Calculated properties

perovskite SrZrO3 with 1 Zr for Sr and 1 Sr vacancy in 8 formula units, lowest arrangement found, stress-free, space group Pmm2, pseudocubic axes a ≤ b ≤ c | r²SCAN+rVV10 (remark: not checked against measurements; the cell is polar, so this may be a frozen ferroelectric's response; includes local shifts around the defects) | ionic polarization calculated from formal charges: 12.0 μC cm⁻²